Calculated properties

Task: estimate the DFT-r2SCAN result for Ga2IrNiFe2Mn2 [No. 115].
Answer: manganese 3d density of states at the Fermi energy per eV per manganese atom 0.46, iron 3d density of states at the Fermi energy per eV per iron atom 1.12, nickel 3d density of states at the Fermi energy per eV per nickel atom 0.40, iridium 5d density of states at the Fermi energy per eV per iridium atom 0.55, gallium 4s density of states at the Fermi energy per eV per gallium atom 0.026 and gallium 4p density of states at the Fermi energy per eV per gallium atom 0.23

Task: estimate the DFT-r2SCAN result for ZnRu6Ti5 [No. 71].
Answer: titanium 3d density of states at the Fermi energy per eV per titanium atom 0.42, ruthenium 4d density of states at the Fermi energy per eV per ruthenium atom 0.37 and zinc 3d density of states at the Fermi energy per eV per zinc atom 0.040

Task: estimate the DFT-r2SCAN result for Rh5Ti4Zr [No. 123].
Answer: zirconium 4d density of states at the Fermi energy per eV per zirconium atom 1.04, titanium 3d density of states at the Fermi energy per eV per titanium atom 1.16 and rhodium 4d density of states at the Fermi energy per eV per rhodium atom 0.64

Q: What does DFT-r2SCAN give for Cr6GaAs [R-3]?
A: The chromium 3d density of states at the Fermi energy per eV per chromium atom is 0.20, the gallium 4s density of states at the Fermi energy per eV per gallium atom is 0.029, the gallium 4p density of states at the Fermi energy per eV per gallium atom is 0.16, the arsenic 4s density of states at the Fermi energy per eV per arsenic atom is 0.023 and the arsenic 4p density of states at the Fermi energy per eV per arsenic atom is 0.095.